First-principles data

formula & symmetry & case & functional & result \\
\hline
elpasolite Cs$_2$NaYBr$_6$ & - & conduction-band electrons & HSE06 + spin-orbit coupling & Seebeck coefficient at 300 K and a carrier concentration of 1e+18 cm⁻³ -648 μV/K; Seebeck coefficient at 300 K and a carrier concentration of 1e+19 cm⁻³ -451 μV/K; Seebeck coefficient at 300 K and a carrier concentration of 1e+20 cm⁻³ -261 μV/K; Seebeck coefficient at 300 K and a carrier concentration of 1e+21 cm⁻³ -106 μV/K \\
Ca$_3$SiN$_3$F & No. 15 & holes & r2SCAN + spin-orbit coupling & Seebeck coefficient at 300 K and a carrier concentration of 1e+18 cm⁻³ 681 μV/K; Seebeck coefficient at 300 K and a carrier concentration of 1e+19 cm⁻³ 483 μV/K; Seebeck coefficient at 300 K and a carrier concentration of 1e+20 cm⁻³ 290 μV/K; Seebeck coefficient at 300 K and a carrier concentration of 1e+21 cm⁻³ 125 μV/K \\
indium orthophosphate (InPO$_4$) & No. 62 & conduction-band electrons & r2SCAN + spin-orbit coupling & Seebeck coefficient at 300 K and a carrier concentration of 1e+18 cm⁻³ -380 μV/K; Seebeck coefficient at 300 K and a carrier concentration of 1e+19 cm⁻³ -191 μV/K; Seebeck coefficient at 300 K and a carrier concentration of 1e+20 cm⁻³ -58 μV/K \\
BaSnSi₃O₉ & P6̄c2 & p-type transport & HSE06 + spin-orbit coupling & Seebeck coefficient at 300 K and a carrier concentration of 1e+18 cm⁻³ 701 μV/K; Seebeck coefficient at 300 K and a carrier concentration of 1e+19 cm⁻³ 502 μV/K; Seebeck coefficient at 300 K and a carrier concentration of 1e+20 cm⁻³ 304 μV/K; Seebeck coefficient at 300 K and a carrier concentration of 1e+21 cm⁻³ 112 μV/K \\